Formula, Symmetry, Functional, Result, measured
epsilon-ZrH₂, -, r²SCAN, density 5.64 g/cm³; cohesive energy 4.09 eV/atom; states at Fermi level 0.184 per eV per atom, "density = 5.61 g/cm³ (298 K), cohesive energy = 4.19 eV per atom"
NbSrO₂N, Ima2, r2SCAN+rVV10, density 5.65 g/cm³; energy above competing phases -38 meV/atom; cohesive energy 6.46 eV/atom, -
Cu₄NiLa, Cmmm, r²SCAN, density 8.28 g/cm³; energy above competing phases -2 meV/atom; cohesive energy 4.20 eV/atom; states at Fermi level 0.55 per eV per atom, -
Mo₆SnSe₈, R3̄, r2SCAN+rVV10, density 7.04 g/cm³; energy above competing phases 31 meV/atom; cohesive energy 4.65 eV/atom; states at Fermi level 0.43 per eV per atom, -
TlGePS, Pmn2₁, r2SCAN+rVV10, density 5.67 g/cm³; energy above competing phases 60 meV/atom; cohesive energy 3.49 eV/atom, -
Bi₂O₂Te, I4/mmm, r²SCAN, density 9.41 g/cm³; energy above competing phases -9 meV/atom; cohesive energy 3.44 eV/atom, -
Tb2LuPt, Pnma, r²SCAN, density 10.53 g/cm³; energy above competing phases 36 meV/atom; states at Fermi level 1.00 per eV per atom, -
CoCeSi, P4/nmm, PBE, density 6.88 g/cm³; energy above competing phases 7 meV/atom; cohesive energy 5.31 eV/atom; states at Fermi level 1.44 per eV per atom, -
Sr2Mo2Ni12Ga3, R3m, r²SCAN, density 8.12 g/cm³; cohesive energy 4.30 eV/atom; states at Fermi level 0.87 per eV per atom, -
Bi₂CeCaO₆, P1̄, r²SCAN, density 7.23 g/cm³; cohesive energy 5.14 eV/atom, -
Sc3PbB, Pm-3m, r2SCAN+rVV10, density 5.80 g/cm³; energy above competing phases -32 meV/atom; cohesive energy 5.04 eV/atom; states at Fermi level 0.22 per eV per atom, -
ThSiTe, Imm2, r2SCAN+rVV10, density 8.05 g/cm³; cohesive energy 5.64 eV/atom; states at Fermi level 0.05 per eV per atom, "ThSiTe (tetragonal): density = 8.07 g/cm³ (powder, calculated from X-ray cell)"